Calculated properties

| Formula | Space group | Case | Theory | Result |
|---|---|---|---|---|
| BaCaPdAg | C2 | - | vdW-DF | cell volume per atom 30.6 Å^3/atom |
| Nb3Ag2 | I4/mmm | (110) surface, 4.7 Å film | DFT (PBEsol) | average DOS within approximately ±0.2 eV of the Fermi level 0.959 states/eV per atom |